crystal, space group, case, functional, volume [A^3/atom]
rhombohedral AgBa2TlI6, R3, -, PBEsol, 44.0
monoclinic Sr2SiF8, C2/m, +3% [001] uniaxial strain, r²SCANh, 14.3
tetragonal CdNbAu2, P4/mmm, -, r2SCAN, 18.1
orthorhombic Co2WSi2, Fmmm, -, PBEsol, 12.1
wurtzite MgSe, P63mc, ε_biax = -4.5% in the (10-10) plane, PBEsol, 25.1
monoclinic K3LuBr6, C2/m, -, rev-vdW-DF2, 36.4
cubic Ba2TiGeO6, Fm-3m, -, r2SCAN, 12.3
tetragonal YScTa, I4mm, -, r2SCAN, 24.2
Ti3Rh, Pm-3n, -, PBEsol, 15.2
orthorhombic ordered Ta0.5Nb0.5P, Pmm2, ε_biax = +1.5% in the (010) plane, PBEsol, 15.8
rhombohedral NiB4, R-3m, -, LDA, 7.1
orthorhombic BaPtCdSn2, Imm2, -, PBEsol, 26.0